Ag6AuZn in Amm2 was studied in r²SCAN, where its mean net atomic charge of Ag from Bader analysis equals 0.01 e, its mean net atomic charge of Au from Bader analysis equals -0.45 e and its mean net atomic charge of Zn from Bader analysis equals 0.39 e.